DFT-PBEsol gives the (11-20) surface of SrCrF6 (R-3m, rhombohedral) (3.6 Å film) a surface formation energy of 0.2 J/m². PET-MAD-S 1.6 (machine-learned potential) predicts that the (110) surface of CuI2Br (P21/m, monoclinic) (11.2 Å film) has a surface formation energy of 0.1 J/m². DFT-r2SCAN predicts that the (11-20) surface of SrMg2Cu2Sn2 (R-3m) (11.2 Å film) has a surface formation energy of 0.9 J/m². DFT-PBEsol predicts that the (100) surface of RuIn3 (P42/mnm, tetragonal) (17.5 Å film) has a surface formation energy of 1.5 J/m². DFT-PBEsol gives the (010) surface of InAlBSb3 (Cm, monoclinic) (8.3 Å film) a surface formation energy of 0.5 J/m². HISS gives the (100) surface of Ti3TaW4 (Cmm2, orthorhombic) (4.7 Å film) (remark: doubtful: it includes the strain energy of another functional's geometry) a surface formation energy of 3.1 J/m². DFT-PBEsol gives the (001) surface of ZnGeO3 (Pnma, orthorhombic) (7.5 Å film) a surface formation energy of 1.3 J/m². LDA+U predicts that the (0001) surface of FeCuO3 (R-3, rhombohedral) (13.6 Å film) (remark: not the ground state; doubtful: it includes the strain energy of another functional's geometry) has a surface formation energy of 1.1 J/m². DFT-PBEsol predicts that the (111) surface of AuCu3-type YSn3 (Pm-3m) (10.7 Å film) has a surface formation energy of 0.5 J/m². SevenNet-0 (machine-learned potential) gives the (100) surface of LuAgTe2 (P-421m) (10.3 Å film) a surface formation energy of 0.3 J/m². GAM gives the (110) surface of RuNi4Al5 (P4/mmm, tetragonal) (4.1 Å film) (remark: doubtful: it includes the strain energy of another functional's geometry) a surface formation energy of 2.3 J/m². DFT-HSE06 predicts that the (100) surface of ScSnTe (P4/nmm) (10.1 Å film) (remark: doubtful: it includes the strain energy of another functional's geometry) has a surface formation energy of 0.8 J/m². DFT-r2SCAN predicts that the (110) surface of Y5Zn (P4/mmm, tetragonal) (10.0 Å film) (remark: doubtful: it includes the strain energy of another functional's geometry) has a surface formation energy of 1.0 J/m². DFT-PBEsol gives the (10-10) surface of TiCoAl (P-62m, hexagonal) (8.0 Å film) a surface formation energy of 2.3 J/m². DFT-HSE06 predicts that the (010) surface of Ag2Cu2TeO6 (C2/m, monoclinic) (8.8 Å film) (remark: not the ground state) has a surface formation energy of 0.9 J/m². r2SCAN+rVV10 predicts that the (010) surface of SrCuCo2F8 (Cmmm, orthorhombic) (10.8 Å film) has a surface formation energy of 0.5 J/m². DFT-PBEsol gives the (110) surface of Ta2Nb5 (I4/mmm) (4.6 Å film) a surface formation energy of 2.4 J/m². SevenNet-0 (machine-learned potential) predicts that the (100) surface of Na2AgPO4 (I-42m, tetragonal) (12.1 Å film) has a surface formation energy of 0.6 J/m². SevenNet-0 (machine-learned potential) gives the (100) surface of LaMn2GeSi (I4mm) (4.0 Å film) a surface formation energy of 1.3 J/m². r2SCAN+SOC gives the (10-10) surface of KBaBi (P63/mmc) (10.5 Å film) a surface formation energy of 0.7 J/m². MACE-MPA-0 (machine-learned potential) predicts that the (101) surface of ordered Ti2Ge0.5Si0.5 (P4/mcc, tetragonal) (3.9 Å film) has a surface formation energy of 1.8 J/m². EAM (force field) predicts that the (11-20) surface of Ni2CuAl5 (R3m, rhombohedral) (4.2 Å film) has a surface formation energy of 1.4 J/m². rev-vdW-DF2 gives the (100) surface of Rh5Ge2Si (Pbam, orthorhombic) (8.1 Å film) (remark: doubtful: it includes the strain energy of another functional's geometry) a surface formation energy of 1.8 J/m². MACE-MPA-0 (machine-learned potential) gives the (001) surface of YNi4As2 (P42/mnm, tetragonal) (3.7 Å film) a surface formation energy of 1.4 J/m². GAM predicts that the (100) surface of AgIn2AsSe2 (I-4m2, tetragonal) (10.7 Å film) has a surface formation energy of 0.4 J/m². DFT-HSE06 gives the (001) surface of ScGe3 (Cmcm, orthorhombic) (7.6 Å film) (remark: doubtful: it includes the strain energy of another functional's geometry) a surface formation energy of 1.0 J/m². DFT-r2SCAN predicts that the (100) surface of BaSiTe3 (P-1, triclinic) (11.3 Å film) has a surface formation energy of 0.1 J/m². MACE-MPA-0 (machine-learned potential) gives the (100) surface of Ti6RhNi5 (C2/m, monoclinic) (12.7 Å film) a surface formation energy of 1.8 J/m². DFT-r2SCAN gives the (10-10) surface of MgSc2B6 (P6/mmm) (14.0 Å film) a surface formation energy of 2.9 J/m². DFT-PBEsol predicts that the (100) surface of BaPt2As2 (I4/mmm, tetragonal) (6.7 Å film) has a surface formation energy of 0.9 J/m². DFT-r2SCAN predicts that the (100) surface of SrMg2PtGa (I4mm, tetragonal) (4.4 Å film) has a surface formation energy of 0.8 J/m². DFT-r2SCAN gives the (001) surface of ZnSb2 (P21/c, monoclinic) (8.6 Å film) a surface formation energy of 0.5 J/m².